vacancy-ordered double perovskite Cl₆Cs₂Sn (Fm-3m), using the Tl₂SnCl₆ cell parameters | GGA-PBE | lowest optical phonon at the zone centre (negative if imaginary): 52.69 cm⁻¹ | mean electronic relative permittivity: 3.023 | long-wavelength refractive index (mean over directions): 1.739 | birefringence (extraordinary less ordinary index): 0.000; vs experimental value: unstrained Cl6Cs2Sn (Fm-3m): refractive index 1.647 (at 589 nm)